orthorhombic Si2CN4 [Aea2, #41], Rh_Si, Rh doping level: 6.25% / r²SCAN / calculated ε(lowest unoccupied) − ε(highest occupied) 0.697 eV
tetragonal V8Cr [I4/mmm, #139], (101) slab, 5.6 Å slab / HSE / work function φ 3.67 eV
tetragonal AgZn4 [I4/mmm, #139], (101) slab, 8.2 Å slab / GGA-PBEsol / work function φ 4.40 eV
tetragonal LaRhAgGa2 [P4/nmm, #129], (100) slab, 6.5 Å slab / GGA-PBEsol / γ_surf 1.26 J/m2